Calculated properties

formula, case, functional, remark, adsorption energy difference from the bare surface (positive if weaker) [eV]
Al(CH3)3(ad) on a Mo(110) slab preloaded with 2.3 acac ligands per nm², "1.75 nm² cell, acac: acetylacetonate", RPBE//rev-vdW-DF2, the same calculation in rev-vdW-DF2 missed its lab check on clean surfaces; an adsorbed state may be short-lived; the layer has a lower arrangement that the search missed; the clean surface's cell may differ in width, 1.33